Calculated properties

ordered Hf0.5Zr1.5C (space group P-3m1), (0001) surface plane | DFT-r2SCAN | work function 3.85 eV
HfTi2 (space group P6/mmm), (21-31) surface plane | DFT-r2SCAN | work function 3.43 eV
ZrRhCu (space group Pnma), (101) surface plane | DFT-r2SCAN | work function 4.26 eV
CaYAl4 (space group F-43m), (110) surface plane | DFT-r2SCAN | work function 3.88 eV